{"formula": "LaIr3Ge2", "sg": "P6/mmm, no. 191", "xc": "r2SCAN, harmonic", "highest optical phonon frequency at the Gamma point calculated with r2SCAN without LO/TO splitting [cm⁻¹]": 266, "largest imaginary phonon frequency (r2SCAN, given as negative, 0 if none) [cm⁻¹]": -22, "frequency of the lowest-lying optic mode at the Brillouin-zone centre (r²SCAN, imaginary taken as negative) [cm⁻¹]": 47, "phonon cutoff frequency from r2SCAN [cm⁻¹]": 299, "r2SCAN frequency of the softest cell-doubling mode (imaginary shown as negative) [cm⁻¹]": -22}
{"formula": "Tb3Co7Be2", "sg": "R-3m", "xc": "r2SCAN, harmonic", "highest optical phonon frequency at the Gamma point calculated with r2SCAN without LO/TO splitting [cm⁻¹]": 509, "largest imaginary phonon frequency (r2SCAN, given as negative, 0 if none) [cm⁻¹]": -32, "frequency of the lowest-lying optic mode at the Brillouin-zone centre (r²SCAN, imaginary taken as negative) [cm⁻¹]": 47, "phonon cutoff frequency from r2SCAN [cm⁻¹]": 509, "r2SCAN frequency of the softest cell-doubling mode (imaginary shown as negative) [cm⁻¹]": -32}